Simulation summary

| Formula | Symmetry | Case | Functional | Remark | Isotropic HFCC for lanthanum-139 [MHz] | Lanthanum-139 axial hyperfine parameter b (with A∥ = a + 2b) [MHz] |
|---|---|---|---|---|---|---|
| monoclinic ZrO2 | P21/c | La on Zr's site next to a vacancy of O, charge +2, spin 1/2, on the O site with 3 Zr at a mean 2.09 Å, about C1 symmetry, nucleus: La with 7 O at 2.24 to 3.00 Å, part of the defect, 3.29 Å from the atom with the most spin | HSE06 | the isotropic part lacks core polarization | -6.83 | 0.64 |
| A-lanthanum sesquioxide | - | complex formed by a nitrogen-on-oxygen substitution and a silicon-on-lanthanum substitution, charge -1, spin 1/2, on the O site with 4 La at a mean 2.39 Å, about C1 symmetry, nucleus: La with 7 O at 2.32 to 2.79 Å, 3.86 Å from the atom with the most spin | PBEsol on HSE06 geometries | this charge is never the stable one; the cell is far too small for this state; the isotropic part lacks core polarization | 23.6 | -0.37 |